Computed values

When GeSi5 (#13) ((001)-plane biaxial strain: +2%) is calculated with BEEF-vdW, the electron effective mass is 0.29 m_0.

We ran PBEsol on the strontium barium lead telluride SrBa2PbTe4 (#10) and found that its V/N is 38.3 Å3/atom.